DFT results

formula & symmetry & system & theory & remark & result \\
\hline
Mg3BN3 & P4/mmm & -0.8% biaxial strain in the (001) plane & MN12-SX & - & calculated E$_{g}$ (direct) 1.642 eV \\
ZnAu$_{7}$ & Fm$\bar{3}$m, cubic & - & r2SCAN & - & DOS within ~0.2 eV of E$_{F}$ 0.297 states/eV per atom \\
GaSrP & P4/nmm, tetragonal & - & HSE06 & without LO-TO splitting & highest-frequency Γ mode without LO–TO splitting 396 cm⁻¹ \\
Cu$_{2}$TeCl$_{6}$ & R$\bar{3}$, rhombohedral & - & BEEF-vdW & - & average volume per atom 27.5 Å3/atom \\
Sn4SiGe5 & R3m & - & optB88-vdW & - & DOS within ~0.4 eV of E$_{F}$ 0.070 states/eV per atom \\
SrCaNF & R3m, rhombohedral & - & LDA & - & average volume per atom 16.4 Å3/atom \\
CdGaAsTe & R3m & - & MACE-MPA-0 (machine-learned potential) & - & C$_{44}$ 17.19 GPa; Poisson's ratio (Hill) 0.311; speed of sound (longitudinal, polycrystalline) 3.583 km/s; v$_{t}$ (polycrystal) 1.875 km/s; Debye temperature (elastic) 201.1 K \\
BiYLa$_{4}$O$_{6}$ & C2/m, monoclinic & - & MS-PBEl & - & DOS within ~0.4 eV of E$_{F}$ 0.362 states/eV per atom \\
InPdZr & P6$_{3}$/mmc, hexagonal & - & RPA@r²SCAN & - & ΔE$_{f}$ -0.65 eV/atom \\
ScZn3AlO6 & R3m & - & PBEsol & - & Debye temperature (elastic) 510.2 K \\
SnGeSi$_{4}$ & P3m1, trigonal & - & r2SCAN & - & average volume per atom 22.8 Å3/atom \\
Ga$_{2}$AgZr & P4/mmm, tetragonal & - & LDA & - & DOS within ~0.2 eV of E$_{F}$ 0.348 states/eV per atom; average Fermi velocity 6.355 10⁵ m/s \\